First-principles data

Q: What does LAK give for TiRh4 (space group I4/mmm) (in the CrRh4 lattice)?
A: The density of electronic states g(E) within roughly 0.2 eV on either side of the Fermi level is 1.146 states/eV per atom.

Task: estimate the DFT-HSE06 result for Ta2CoAl3 (space group R-3m) (-0.5% uniaxial deformation along [11-20]).
Answer: density of electronic states g(E) within roughly 0.2 eV on either side of the Fermi level 0.540 states/eV per atom, E_strain 0.229 meV per atom and uniaxial stress (+ tensile, − compressive) -1.170 GPa

Task: estimate the DFT (LDA) result for WRu2Ni (space group P4/mmm).
Answer: density of electronic states g(E) within roughly 0.2 eV on either side of the Fermi level 0.615 states/eV per atom and average electron speed at the Fermi level 4.484 10⁵ m/s

Task: estimate the MS-PBEl result for Cr3Cu2 (space group I4/mmm) (at 4 GPa) (remark: doubtful).
Answer: density of electronic states g(E) within roughly 0.2 eV on either side of the Fermi level 0.404 states/eV per atom, spin polarisation near the Fermi level 24.59 % and largest single-site spin moment (m_max) 2.721 μ_B

Task: estimate the r2SCAN+SOC result for CsCl-type ruthenium aluminide (-2.4% uniaxial deformation along [001]).
Answer: density of electronic states g(E) within roughly 0.2 eV on either side of the Fermi level 0.733 states/eV per atom, average electron speed at the Fermi level 5.842 10⁵ m/s, direction-averaged Drude plasma frequency 7.955 eV, in-plane Drude plasma frequency 7.912 eV, Drude plasma energy ħω_p along the c axis 8.042 eV and directionally averaged resistivity–mean free path product 5.673 10⁻¹⁶ Ω m²

Task: estimate the HISS result for ScNi5 (space group F-43m) ((111) biaxial strain, ε = +1.6%).
Answer: density of electronic states g(E) within roughly 0.2 eV on either side of the Fermi level 0.672 states/eV per atom, E_strain 5.106 meV per atom and direction-averaged in-plane stress σip (positive for tension) 4.422 GPa

Task: estimate the DFT-PBEsol result for iron(III) oxide (Fe2O3) (space group R-3c).
Answer: density of electronic states g(E) within roughly 0.2 eV on either side of the Fermi level 0.777 states/eV per atom, spin polarisation near the Fermi level -99.08 % and largest single-site spin moment (m_max) 0.893 μ_B
Experimentally, it has an ordered moment of 5 μB (α, corundum, for Fe, approximate, neutron diffraction).

Q: What does MS2 give for MgZr3N (space group Pm-3m)?
A: The density of electronic states g(E) within roughly 0.2 eV on either side of the Fermi level is 0.456 states/eV per atom.

Task: estimate the DFT-PBEsol result for ordered In0.2Ga0.8Bi (space group I-4m2) (in the InGa4Sb5 lattice).
Answer: density of electronic states g(E) within roughly 0.2 eV on either side of the Fermi level 0.082 states/eV per atom

Task: estimate the v2-sregTM result for cadmium(II) oxide (CdO) (space group P63/mmc).
Answer: density of electronic states g(E) within roughly 0.2 eV on either side of the Fermi level 0.151 states/eV per atom and average electron speed at the Fermi level 1.651 10⁵ m/s

Q: What does AM05 give for B1 cadmium selenide (+2% biaxial (001) strain at constant perpendicular cell length)?
A: The density of electronic states g(E) within roughly 0.2 eV on either side of the Fermi level is 0.315 states/eV per atom and the average electron speed at the Fermi level is 3.969 10⁵ m/s.

Q: What does TM give for CdCuOS (space group P4/nmm) ((100) biaxial strain, ε = +1.5%)?
A: The density of electronic states g(E) within roughly 0.2 eV on either side of the Fermi level is 0.250 states/eV per atom.

Q: What does r2SCAN+SOC give for Ag3O (space group P-31m)?
A: The density of electronic states g(E) within roughly 0.2 eV on either side of the Fermi level is 0.138 states/eV per atom.

Q: What does BEEF-vdW give for ordered ZrSe1.5Te0.5 (space group P3m1) (in the Pt2Se3Te lattice)?
A: The density of electronic states g(E) within roughly 0.2 eV on either side of the Fermi level is 0.243 states/eV per atom.

Q: What does LDA (VWN) give for LaCu4Ga (space group Cmmm)?
A: The density of electronic states g(E) within roughly 0.2 eV on either side of the Fermi level is 0.490 states/eV per atom.

Q: What does r2SCAN+rVV10 give for 1T-vanadium diselenide (+1% uniaxial deformation along [0001])?
A: The density of electronic states g(E) within roughly 0.2 eV on either side of the Fermi level is 0.519 states/eV per atom, the average electron speed at the Fermi level is 1.801 10⁵ m/s, the spin polarisation near the Fermi level is 83.85 % and the largest single-site spin moment (m_max) is 1.317 μ_B.